DFT results

formula & system & theory & remark & energy of the crystal that it was cut from relative to the bulk monoclinic (P21/c) phase [meV per cation] \\
\hline
a free-standing (112) film of 10 cation layers cut from tetragonal (P42/nmc) Hf0.5Zr0.5O2 & indexed on a 3.6 × 3.6 × 5.2 Å cell, Hf and Zr in alternate planes, bare & r²SCAN on r²SCAN+rVV10 geometries & not checked against measurements & 114.1 \\